compound  symmetry  system  functional  remark  energy of substitution [eV]
BaB2VO6  R-3  Zn substituting for B, 1 in 8  GGA-PBEsol  -  3.28
Hf$_{3}$OZr  P1  substitutional P on the O site (next to 5 Hf and 1 Zr), sublattice concentration 1/6  HSE  -  3.99
MgYCu4  F-43m  Ni substituting for Cu, 1 in 16  r²SCAN  doubtful  -0.04
Al$_{4}$As$_{6}$Ga$_{3}$P  Cm  substitutional Si on the Ga site (next to 2 As and 2 P), sublattice concentration 1/6  DFT-LDA  doubtful: it includes the strain energy of another functional's geometry  1.19
MgCd2Hg4Te7  Cm  Se substituting for Te (next to 3 Cd and 1 Hg), 1 in 21  HSE  doubtful: it includes the strain energy of another functional's geometry  -0.20
Pt$_{5}$Zr$_{3}$  P4/mmm  substitutional Na on the Zr site (14-fold site), sublattice concentration 1/12  GGA-PBEsol  doubtful  3.05
Ta7Nb5  Cmmm  Zr substituting for Nb (site 3 of 3), 1 in 10  r²SCAN  -  0.47
CoO$_{2}$Rb$_{5}$Te  P4/mmm  substitutional Ca on the Rb site (10-fold site), sublattice concentration 1/20  GGA-PBEsol  -  0.18